Simulation summary

Formula  Space group  System  Functional  Shortest He-Al distance [Å]  Shortest He-Ni distance [Å]  Distance of He from the nearest ideal Ni site (a vacated one) [Å]
nickel monoaluminide  Pm-3m, No. 221  He trapped at a vacancy of Al, He coordinated by 7 Al and 7 Ni, one Ni displaced from its lattice site onto the Al sublattice  r2SCAN meta-GGA  2.42  2.45  0.02